Zr5O2N (C2/c) / DFT (r2SCAN) / mean ε2 over 800–2500 nm (interband only, no Drude term): 30
PdRhSi2 (Pmc21) / DFT (r2SCAN) / mean ε2 over 800–2500 nm (interband only, no Drude term): 13
NiRh4Ga3 (Pmmm) / DFT (r2SCAN) / mean ε2 over 800–2500 nm (interband only, no Drude term): 32
PdNi4Y2As3 (P-4m2) / DFT (r2SCAN) / mean ε2 over 800–2500 nm (interband only, no Drude term): 33
ZnIr3Sc2 (P-3m1) / DFT (r2SCAN) / mean ε2 over 800–2500 nm (interband only, no Drude term): 24
Ga5Ni4Co (P4/mmm) / DFT (r2SCAN) / mean ε2 over 800–2500 nm (interband only, no Drude term): 13
SnNbNi2 (P63/mmc) / DFT (r2SCAN) / mean ε2 over 800–2500 nm (interband only, no Drude term): 22
Ti2BiSe6 (C2/m) / r2SCAN+rVV10 / mean ε2 over 800–2500 nm (interband only, no Drude term): 12
IrZr2Si2 (C2/m) / DFT (r2SCAN) / mean ε2 over 800–2500 nm (interband only, no Drude term): 25
Bi3InAg4Sr2 (P-4m2) / r2SCAN+rVV10 / mean ε2 over 800–2500 nm (interband only, no Drude term): 22
CoLaSiN (P4/nmm) / DFT (r2SCAN) / mean ε2 over 800–2500 nm (interband only, no Drude term): 9.0
Au2Pd6Sb (C2/m) / DFT (r2SCAN) / mean ε2 over 800–2500 nm (interband only, no Drude term): 57
Ti4C2AsTe (P-6m2) / DFT (r2SCAN) / mean ε2 over 800–2500 nm (interband only, no Drude term): 33
CuPt4Ba2Sb3 (P-4m2) / DFT (r2SCAN) / mean ε2 over 800–2500 nm (interband only, no Drude term): 19
Ag3CeBr2Cl6 (C2/m) / r2SCAN+rVV10 / mean ε2 over 800–2500 nm (interband only, no Drude term): 4.1
AuRa4 (Pm-3m) / DFT (r2SCAN) / mean ε2 over 800–2500 nm (interband only, no Drude term): 28
WNiP2 (P63/mmc) / DFT (r2SCAN) / mean ε2 over 800–2500 nm (interband only, no Drude term): 25
Sc3ZnGa3Ge2 (P-62m) / DFT (r2SCAN) / mean ε2 over 800–2500 nm (interband only, no Drude term): 37
AlIn4Ag15 (P4/mmm) / DFT (r2SCAN) / mean ε2 over 800–2500 nm (interband only, no Drude term): 19
Au4TiZr3 (P4mm) / DFT (r2SCAN) / mean ε2 over 800–2500 nm (interband only, no Drude term): 24
Ga5CuSc3 (P-62m) / DFT (r2SCAN) / mean ε2 over 800–2500 nm (interband only, no Drude term): 30
RhBa4O (Cmcm) / DFT (r2SCAN) / mean ε2 over 800–2500 nm (interband only, no Drude term): 15
TiErSi (P4/nmm) / DFT (r2SCAN) / mean ε2 over 800–2500 nm (interband only, no Drude term): 20
RhNbCa (P4/nmm) / r2SCAN+rVV10 / mean ε2 over 800–2500 nm (interband only, no Drude term): 38